First-principles data

Ca2IrO4 in I4/mmm, No. 139; LDA; density of states N(E) averaged over approximately E_F ± 0.2 eV: 0.481 states/eV per atom; G_H: 64.57 GPa; VRH Young's modulus: 173.3 GPa; elastic stiffness coefficient c11: 316.2 GPa; elastic stiffness coefficient c12: 165.1 GPa; elastic stiffness coefficient c13: 83.81 GPa